## Ca2CoTaO6 in P21/m
r²SCAN+U shifted to the HSE06 gap results
direct absorption edge (α = 1 μm⁻¹): 3.12 eV
calculated offset of the absorption onset above the band gap: 0.03 eV
direct absorption edge (α = 10 μm⁻¹): 3.16 eV
optical absorption coefficient for vertical transitions at a wavelength of 589 nm: 0.00 per μm
ideal solar conversion efficiency of a 0.5 micron thick PV cell without phonon-assisted absorption: 3.2 %

## trigonal Sr$_2$SF$_2$ in P$\bar{3}$m1
r²SCAN shifted to the HSE06 gap results
direct absorption edge (α = 1 μm⁻¹): 5.26 eV
calculated offset of the absorption onset above the band gap: 0.63 eV
direct absorption edge (α = 10 μm⁻¹): 5.40 eV
optical absorption coefficient for vertical transitions at a wavelength of 589 nm: 0.00 per μm
ideal solar conversion efficiency of a 0.5 micron thick PV cell without phonon-assisted absorption: 0.0 %

## orthorhombic LaNaSiO$_4$ in Pnma
r²SCAN shifted to the HSE06 gap results
direct absorption edge (α = 1 μm⁻¹): 6.41 eV
calculated offset of the absorption onset above the band gap: 0.35 eV
direct absorption edge (α = 10 μm⁻¹): 6.72 eV
optical absorption coefficient for vertical transitions at a wavelength of 589 nm: 0.00 per μm
ideal solar conversion efficiency of a 0.5 micron thick PV cell without phonon-assisted absorption: 0.0 %

## β-NaOH·4H$_2$O
r²SCAN+rVV10 shifted to the HSE06 gap results
direct absorption edge (α = 1 μm⁻¹): 6.69 eV
calculated offset of the absorption onset above the band gap: 0.17 eV
direct absorption edge (α = 10 μm⁻¹): 7.68 eV
optical absorption coefficient for vertical transitions at a wavelength of 589 nm: 0.00 per μm
ideal solar conversion efficiency of a 0.5 micron thick PV cell without phonon-assisted absorption: 0.0 %

## rhombohedral NiZnSr$_3$O$_6$ in R$\bar{3}$c
r²SCAN+U shifted to the HSE06 gap results
direct absorption edge (α = 1 μm⁻¹): 3.26 eV
calculated offset of the absorption onset above the band gap: 0.12 eV
direct absorption edge (α = 10 μm⁻¹): 3.45 eV
optical absorption coefficient for vertical transitions at a wavelength of 589 nm: 0.00 per μm
ideal solar conversion efficiency of a 0.5 micron thick PV cell without phonon-assisted absorption: 2.4 %

## triclinic Sm$_2$B$_4$O$_9$ in P$\bar{1}$
r²SCAN shifted to the HSE06 gap results
remark: 4f levels left out
direct absorption edge (α = 1 μm⁻¹): 7.39 eV
calculated offset of the absorption onset above the band gap: 0.14 eV
direct absorption edge (α = 10 μm⁻¹): 7.82 eV
optical absorption coefficient for vertical transitions at a wavelength of 589 nm: 0.00 per μm
ideal solar conversion efficiency of a 0.5 micron thick PV cell without phonon-assisted absorption: 0.0 %

## C2H6MgO6 in Pbca
r²SCAN+rVV10 shifted to the HSE06 gap results
direct absorption edge (α = 1 μm⁻¹): 7.17 eV
calculated offset of the absorption onset above the band gap: 0.24 eV
direct absorption edge (α = 10 μm⁻¹): 7.54 eV
optical absorption coefficient for vertical transitions at a wavelength of 589 nm: 0.00 per μm
ideal solar conversion efficiency of a 0.5 micron thick PV cell without phonon-assisted absorption: 0.0 %

## triclinic C$_{32}$H$_{32}$Br$_2$N$_4$Pd in P$\bar{1}$
r²SCAN+rVV10 shifted to the HSE06 gap results
direct absorption edge (α = 1 μm⁻¹): 4.23 eV
calculated offset of the absorption onset above the band gap: 0.53 eV
direct absorption edge (α = 10 μm⁻¹): 4.28 eV
optical absorption coefficient for vertical transitions at a wavelength of 589 nm: 0.00 per μm
ideal solar conversion efficiency of a 0.5 micron thick PV cell without phonon-assisted absorption: 0.0 %

## BiCmO3 in C2/m
r²SCAN shifted to the HSE06 gap results
direct absorption edge (α = 1 μm⁻¹): 3.26 eV
calculated offset of the absorption onset above the band gap: 0.32 eV
direct absorption edge (α = 10 μm⁻¹): 4.34 eV
optical absorption coefficient for vertical transitions at a wavelength of 589 nm: 0.00 per μm
ideal solar conversion efficiency of a 0.5 micron thick PV cell without phonon-assisted absorption: 2.5 %

## hexagonal NbRhBa$_2$O$_6$ in P6$_3$/mmc
r²SCAN shifted to the HSE06 gap results
direct absorption edge (α = 1 μm⁻¹): 3.29 eV
calculated offset of the absorption onset above the band gap: 0.27 eV
direct absorption edge (α = 10 μm⁻¹): 3.41 eV
optical absorption coefficient for vertical transitions at a wavelength of 589 nm: 0.00 per μm
ideal solar conversion efficiency of a 0.5 micron thick PV cell without phonon-assisted absorption: 2.4 %

## tetragonal HfCaLi$_2$F$_8$ in I$\bar{4}$
r²SCAN shifted to the HSE06 gap results
direct absorption edge (α = 1 μm⁻¹): 9.53 eV
calculated offset of the absorption onset above the band gap: 0.06 eV
direct absorption edge (α = 10 μm⁻¹): 9.91 eV
optical absorption coefficient for vertical transitions at a wavelength of 589 nm: 0.00 per μm
ideal solar conversion efficiency of a 0.5 micron thick PV cell without phonon-assisted absorption: 0.0 %

## Rb2Ga2As2O7 in P-3m1
r²SCAN shifted to the HSE06 gap results
direct absorption edge (α = 1 μm⁻¹): 5.59 eV
calculated offset of the absorption onset above the band gap: 0.05 eV
direct absorption edge (α = 10 μm⁻¹): 5.64 eV
optical absorption coefficient for vertical transitions at a wavelength of 589 nm: 0.00 per μm
ideal solar conversion efficiency of a 0.5 micron thick PV cell without phonon-assisted absorption: 0.0 %

## Pu(HF2)F2 in Cmcm
r²SCAN shifted to the HSE06 gap results
direct absorption edge (α = 1 μm⁻¹): 3.54 eV
calculated offset of the absorption onset above the band gap: 0.00 eV
direct absorption edge (α = 10 μm⁻¹): 7.60 eV
optical absorption coefficient for vertical transitions at a wavelength of 589 nm: 0.00 per μm
ideal solar conversion efficiency of a 0.5 micron thick PV cell without phonon-assisted absorption: 0.6 %

## monoclinic C$_5$H$_{12}$BrNO in P2$_1$/m
r²SCAN+rVV10 shifted to the HSE06 gap results
direct absorption edge (α = 1 μm⁻¹): 6.36 eV
calculated offset of the absorption onset above the band gap: 0.06 eV
direct absorption edge (α = 10 μm⁻¹): 6.49 eV
optical absorption coefficient for vertical transitions at a wavelength of 589 nm: 0.00 per μm
ideal solar conversion efficiency of a 0.5 micron thick PV cell without phonon-assisted absorption: 0.0 %

## CuSO3 in C2/m
r²SCAN+rVV10 shifted to the HSE06 gap results
direct absorption edge (α = 1 μm⁻¹): 2.81 eV
calculated offset of the absorption onset above the band gap: 0.03 eV
direct absorption edge (α = 10 μm⁻¹): 2.83 eV
optical absorption coefficient for vertical transitions at a wavelength of 589 nm: 0.00 per μm
ideal solar conversion efficiency of a 0.5 micron thick PV cell without phonon-assisted absorption: 6.9 %

## orthorhombic Na$_3$Al$_2$P$_2$O$_8$F$_3$ in Cmc2$_1$
r²SCAN shifted to the HSE06 gap results
direct absorption edge (α = 1 μm⁻¹): 8.52 eV
calculated offset of the absorption onset above the band gap: 1.78 eV
direct absorption edge (α = 10 μm⁻¹): 9.08 eV
optical absorption coefficient for vertical transitions at a wavelength of 589 nm: 0.00 per μm
ideal solar conversion efficiency of a 0.5 micron thick PV cell without phonon-assisted absorption: 0.0 %

## CsGaTiO4 in Cm
r²SCAN shifted to the HSE06 gap results
direct absorption edge (α = 1 μm⁻¹): 5.76 eV
calculated offset of the absorption onset above the band gap: 0.13 eV
direct absorption edge (α = 10 μm⁻¹): 6.23 eV
optical absorption coefficient for vertical transitions at a wavelength of 589 nm: 0.00 per μm
ideal solar conversion efficiency of a 0.5 micron thick PV cell without phonon-assisted absorption: 0.0 %

## SrCdP4O12 in P21/c
r²SCAN shifted to the HSE06 gap results
direct absorption edge (α = 1 μm⁻¹): 7.02 eV
calculated offset of the absorption onset above the band gap: 0.41 eV
direct absorption edge (α = 10 μm⁻¹): 7.87 eV
optical absorption coefficient for vertical transitions at a wavelength of 589 nm: 0.00 per μm
ideal solar conversion efficiency of a 0.5 micron thick PV cell without phonon-assisted absorption: 0.0 %

## orthorhombic SrGe$_2$F$_{11}$ in Ima2
r²SCAN shifted to the HSE06 gap results
direct absorption edge (α = 1 μm⁻¹): 3.22 eV
calculated offset of the absorption onset above the band gap: 0.48 eV
direct absorption edge (α = 10 μm⁻¹): 3.34 eV
optical absorption coefficient for vertical transitions at a wavelength of 589 nm: 0.00 per μm
ideal solar conversion efficiency of a 0.5 micron thick PV cell without phonon-assisted absorption: 3.6 %

## rhombohedral TlPF$_6$ (thallium hexafluorophosphate) in R$\bar{3}$
r²SCAN shifted to the HSE06 gap results
direct absorption edge (α = 1 μm⁻¹): 7.42 eV
calculated offset of the absorption onset above the band gap: 0.06 eV
direct absorption edge (α = 10 μm⁻¹): 7.49 eV
optical absorption coefficient for vertical transitions at a wavelength of 589 nm: 0.00 per μm
ideal solar conversion efficiency of a 0.5 micron thick PV cell without phonon-assisted absorption: 0.0 %

## triclinic Rb$_2$Al$_2$O$_9$P$_2$ in P$\bar{1}$
r²SCAN shifted to the HSE06 gap results
direct absorption edge (α = 1 μm⁻¹): 7.49 eV
calculated offset of the absorption onset above the band gap: 0.78 eV
direct absorption edge (α = 10 μm⁻¹): 8.72 eV
optical absorption coefficient for vertical transitions at a wavelength of 589 nm: 0.00 per μm
ideal solar conversion efficiency of a 0.5 micron thick PV cell without phonon-assisted absorption: 0.0 %

## monoclinic C$_{18}$H$_{10}$S$_2$ in P2$_1$/c
r²SCAN+rVV10 shifted to the HSE06 gap results
direct absorption edge (α = 1 μm⁻¹): 3.07 eV
calculated offset of the absorption onset above the band gap: 0.10 eV
direct absorption edge (α = 10 μm⁻¹): 3.30 eV
optical absorption coefficient for vertical transitions at a wavelength of 589 nm: 0.00 per μm
ideal solar conversion efficiency of a 0.5 micron thick PV cell without phonon-assisted absorption: 3.6 %

## rhombohedral Ac$_3$CeNa$_4$S$_8$ in R$\bar{3}$m
r²SCAN+rVV10 shifted to the HSE06 gap results
direct absorption edge (α = 1 μm⁻¹): 5.16 eV
calculated offset of the absorption onset above the band gap: 1.96 eV
direct absorption edge (α = 10 μm⁻¹): 5.56 eV
optical absorption coefficient for vertical transitions at a wavelength of 589 nm: 0.00 per μm
ideal solar conversion efficiency of a 0.5 micron thick PV cell without phonon-assisted absorption: 0.6 %

## Cs2PbCoBr6 in C2/m
r²SCAN+U+rVV10 shifted to the HSE06 gap results
direct absorption edge (α = 1 μm⁻¹): 4.01 eV
calculated offset of the absorption onset above the band gap: 0.73 eV
direct absorption edge (α = 10 μm⁻¹): 4.60 eV
optical absorption coefficient for vertical transitions at a wavelength of 589 nm: 0.00 per μm
ideal solar conversion efficiency of a 0.5 micron thick PV cell without phonon-assisted absorption: 0.4 %

## triclinic C$_{14}$H$_8$CuF$_4$O$_5$ in P$\bar{1}$
r²SCAN+rVV10 shifted to the HSE06 gap results
direct absorption edge (α = 1 μm⁻¹): 3.71 eV
calculated offset of the absorption onset above the band gap: 0.16 eV
direct absorption edge (α = 10 μm⁻¹): 4.26 eV
optical absorption coefficient for vertical transitions at a wavelength of 589 nm: 0.00 per μm
ideal solar conversion efficiency of a 0.5 micron thick PV cell without phonon-assisted absorption: 0.3 %

## SrI2-type calcium chloride
r²SCAN shifted to the HSE06 gap results
direct absorption edge (α = 1 μm⁻¹): 7.16 eV
calculated offset of the absorption onset above the band gap: 0.06 eV
direct absorption edge (α = 10 μm⁻¹): 7.41 eV
optical absorption coefficient for vertical transitions at a wavelength of 589 nm: 0.00 per μm
ideal solar conversion efficiency of a 0.5 micron thick PV cell without phonon-assisted absorption: 0.0 %

## tetragonal GaPbF$_5$ in I4/m
r²SCAN shifted to the HSE06 gap results
direct absorption edge (α = 1 μm⁻¹): 6.71 eV
calculated offset of the absorption onset above the band gap: 0.34 eV
direct absorption edge (α = 10 μm⁻¹): 7.01 eV
optical absorption coefficient for vertical transitions at a wavelength of 589 nm: 0.00 per μm
ideal solar conversion efficiency of a 0.5 micron thick PV cell without phonon-assisted absorption: 0.0 %

## PbInAlCl6 in P312
r²SCAN+rVV10 shifted to the HSE06 gap results
direct absorption edge (α = 1 μm⁻¹): 4.16 eV
calculated offset of the absorption onset above the band gap: 0.18 eV
direct absorption edge (α = 10 μm⁻¹): 4.33 eV
optical absorption coefficient for vertical transitions at a wavelength of 589 nm: 0.00 per μm
ideal solar conversion efficiency of a 0.5 micron thick PV cell without phonon-assisted absorption: 0.0 %

## orthorhombic LiKCs$_2$Te$_2$ in Ibam
r²SCAN+rVV10 shifted to the HSE06 gap results
direct absorption edge (α = 1 μm⁻¹): 3.10 eV
calculated offset of the absorption onset above the band gap: 0.14 eV
direct absorption edge (α = 10 μm⁻¹): 3.58 eV
optical absorption coefficient for vertical transitions at a wavelength of 589 nm: 0.00 per μm
ideal solar conversion efficiency of a 0.5 micron thick PV cell without phonon-assisted absorption: 3.4 %

## tetragonal Sn$_2$RbBrCl$_4$ in I4/mcm
r²SCAN+rVV10 shifted to the HSE06 gap results
direct absorption edge (α = 1 μm⁻¹): 3.45 eV
calculated offset of the absorption onset above the band gap: 0.08 eV
direct absorption edge (α = 10 μm⁻¹): 3.65 eV
optical absorption coefficient for vertical transitions at a wavelength of 589 nm: 0.00 per μm
ideal solar conversion efficiency of a 0.5 micron thick PV cell without phonon-assisted absorption: 1.4 %

## monoclinic UCdBa$_2$O$_6$ in C2/m
r²SCAN shifted to the HSE06 gap results
direct absorption edge (α = 1 μm⁻¹): 4.57 eV
calculated offset of the absorption onset above the band gap: 0.93 eV
direct absorption edge (α = 10 μm⁻¹): 5.18 eV
optical absorption coefficient for vertical transitions at a wavelength of 589 nm: 0.00 per μm
ideal solar conversion efficiency of a 0.5 micron thick PV cell without phonon-assisted absorption: 0.1 %

## monoclinic C$_{20}$H$_{15}$BrO$_3$S in P2$_1$
r²SCAN+rVV10 shifted to the HSE06 gap results
direct absorption edge (α = 1 μm⁻¹): 3.86 eV
calculated offset of the absorption onset above the band gap: 0.01 eV
direct absorption edge (α = 10 μm⁻¹): 3.93 eV
optical absorption coefficient for vertical transitions at a wavelength of 589 nm: 0.00 per μm
ideal solar conversion efficiency of a 0.5 micron thick PV cell without phonon-assisted absorption: 0.1 %